Computed values

At the r2SCAN+rVV10 level, NaAgBiBr₅ in C2/c shows an energy above the convex hull of 51 meV per atom, a crystal binding energy relative to isolated atoms of 2.70 eV per atom, a D_calc of 4.92 g/cm³ and a ΔEf with SOC of -0.872 eV per atom. At the r2SCAN shifted to the HSE06 gap level, Bi₃(TeO₆)(BO₃) in P6₃ shows an index of refraction at 589 nm for light polarized perpendicular to the c-axis of 2.20 and a c-axis refractive index at 589 nm of 2.22. At the r2SCAN level, LiAgGeO₃ in Pnma shows an atomic volume of 10.8 Å3/atom. At the r2SCAN level, V₄WMn₃ in P4/mmm shows a Mn spin moment magnitude (with SOC) of 2.70 μ_B. At the r2SCAN level, BiScV₂O₈ in P3̄m1 shows a VB1–VB2 splitting of 0.63 eV. At the r2SCAN+rVV10 level, Y6SnSi2Te3 in C2/m shows an imaginary dielectric function ε2 (interband only) at 0.5 eV of 11, an imaginary dielectric function ε2 (interband only) at 0.75 eV of 12, an imaginary dielectric function ε2 (interband only) at 1 eV of 14, an imaginary dielectric function ε2 (interband only) at 1.25 eV of 15, an imaginary dielectric function ε2 (interband only) at 1.5 eV of 14 and an imaginary dielectric function ε2 (interband only) at 2 eV of 10. According to r2SCAN shifted to the HSE06 gap, Li₄BaN₂ in I4₁/amd has an index of refraction at 589 nm for light polarized perpendicular to the c-axis of 2.61 and a c-axis refractive index at 589 nm of 3.20. According to r2SCAN, Mg₆AgAu in P6̄m2 has an E_f of -0.24 eV per atom. According to r2SCAN, CaPd2GaGe in P4/nmm has an electric field gradient Vzz at Ca of 0.75 ×10²¹ V/m², an EFG asymmetry (Ca) of 0.00, a size of the Ca NMR quadrupolar coupling CQ of 0.739 MHz, a max. NQR freq. (Ca) of 0.158 MHz, an electric field gradient Vzz at Ga of -3.11 ×10²¹ V/m² and an EFG asymmetry (Ga) of 0.00. According to r2SCAN+rVV10, antimony-121 Mössbauer spectra of InSb₃ in P4/nmm has a ⟨δ⟩ relative to InSb of -1.80 mm/s. At the r2SCAN shifted to the HSE06 gap level, CsNaPtF6 in P312 shows a refractive index extrapolated to infinite wavelength of 1.48, an ε∞ of 2.19, a refractive index at 589 nm of 1.49, a birefringence Δn at long wavelengths of 0.004, a birefringence at 589 nm of 0.004 and an Abbe value of 53. According to r2SCAN+rVV10, Rb5GaAs2 in R-3m has a size of the As NMR quadrupolar coupling CQ of 94.4 MHz and a max. NQR freq. (As) of 47.2 MHz. At the r2SCAN+U level, K₂VBr₂F₄ in Fmmm shows a 300 K effective density of valence-band states NV of 2.3e+20 per cm³, a splitting between the top valence band and the next same-spin band of 0.62 eV and a separation of the valence-band edges of the two spin channels of 0.72 eV. According to r2SCAN, rhombohedral AgTaO₃ in R3c has a distance between the nearest tantalum and oxygen atoms of 1.97 Å and a distance between the nearest silver and oxygen atoms of 2.44 Å. At the r2SCAN+U level, CdMn7O12 in Im-3 shows an ε1 at 633 nm of 2.7 and an ε″(633 nm) of 2.8. At the r2SCAN level, LaPdAgZn in R3m shows a Bader partial charge averaged over La sites of 1.53 e, a Bader partial charge averaged over Pd sites of -0.99 e, a Bader partial charge averaged over Ag sites of -0.64 e and a Bader partial charge averaged over Zn sites of 0.10 e.